Computed values

Calculations on a Ga atom (bonded to 4 O; 3.25 Å from the defect) at an O vacancy (charge 0; the missing O was bonded to 1 Ga and 3 Zn; nearest metals Zn at 1.6 Å, Ga at 1.6 Å, Zn at 1.8 Å, Ga at 3.0 Å and Zn at 3.0 Å) in amorphous Ga-Zn oxide (Ga:Zn = 1:1) with r2SCAN meta-GGA (remark: not checked against measurements; a learned potential made the glass; with the core hole its sign may differ) yield an initial-state Ga 1s core-level binding energy shift relative to the Ga average in the defect-free film of 0.29 eV and a Ga 1s binding energy shift without final-state effects, relative to the same atom in the absence of the defect of -0.07 eV.